{"compound": "LuSBr", "space_group": "Pmmn", "system": "electrons", "method": "HSE06 with spin–orbit coupling", "Seebeck coefficient at 900 K (doping 1e+18 per cm³) [μV/K]": -746, "Seebeck coefficient at 900 K (doping 1e+19 per cm³) [μV/K]": -548, "Seebeck coefficient at 900 K (doping 1e+20 per cm³) [μV/K]": -353, "Seebeck coefficient at 900 K (doping 1e+21 per cm³) [μV/K]": -175}